DFT results

With DFT-r2SCAN, we obtain for a Ti_Y center (site 2 of 2) in Gd3YO6 (#148) (substituted fraction x = 1/4) (remark: doubtful: the run may have ended in a false, metastable or unconverged electronic or spin state) a substitution energy E_sub of 2.54 eV. Calculations on an Al_Fe center (site 2 of 5) in Fe5Co2Ni (#160) (substituted fraction x = 1/20) with DFT-r2SCAN yield a substitution energy E_sub of -0.82 eV. Calculations on Se substituting for S in V2CS2 (R-3m) (1 in 14) with rVV10 yield a substitution energy E_sub of 0.50 eV. With r²SCAN+rVV10+SOC, we obtain for Rh substituting for Si in NiSi2 (Fm-3m) (1 in 32) (remark: doubtful) a substitution energy E_sub of -1.37 eV. Calculations on a Ge_In center (site 2 of 5) in In5Al2P7 (#1) (substituted fraction x = 1/10) with DFT (LDA) (remark: doubtful: it includes the strain energy of another functional's geometry) yield a substitution energy E_sub of 1.15 eV. Calculations on a Mn_Rh center in L12 TaRh3 (#221) (substituted fraction x = 1/24) with r²SCAN+rVV10 yield a substitution energy E_sub of 0.46 eV. With DFT-HSE06, we obtain for a Pt_Ir center (9-fold site) in Ir5Sn7 (#107) (substituted fraction x = 1/15) a substitution energy E_sub of -0.34 eV. Calculations on As substituting for Te in Ge2SeTe (R3m) (1 in 7) with DFT (LDA) (remark: doubtful: it relaxed to a cell whose proportions differ from the given one's by over 8%) yield a substitution energy E_sub of 0.60 eV.